DFT results

Cs2TlBiBr6 in I4/m was studied in r2SCAN+rVV10, where its calculated energy gap equals 2.0 eV.

Within r2SCANh, CsFeO2 in Ima2 is found to have a calculated energy gap of 4.3 eV.

SbPO2F4 in P-1 was studied in r2SCAN+D4, where its ΔHf equals -2.5 eV/atom.

GdSBr in P21/c was studied in DFT-r2SCAN, where its calculated smallest direct gap equals 2.74 eV.

Within DFT-PBE, Ta3Os5 in I4/mmm is found to have a net magnetization of 0.0 Bohr magnetons per atom.

Within r2SCAN+rVV10, CaCu2Ge2 in I4/mmm is found to have a volume of 17 A^3/atom.

spinel LiFeCr4O8 was studied in r2SCAN+U, where its mass per unit volume equals 4.65 g/cm^3 and its E_compound − E_competing phases equals -17 meV/atom.

HfSnS3 in Pnma was studied in DFT-HSE06, where its calculated smallest direct gap equals 1.83 eV.

LaMgPt2Si in P4/nmm was studied in DFT-PBE, where its volume equals 20 A^3/atom.

Ca4Ni3C8 in R-3m (no spin) was studied in r2SCAN+rVV10, where its volume equals 19 A^3/atom.

Within DFT-r2SCAN, CeZnSi in P6_3/mmc is found to have a ΔHf of -0.7 eV/atom.

Within DFT-r2SCAN, MnPtZn in P6_3/mmc is found to have a ΔHf of -0.5 eV/atom.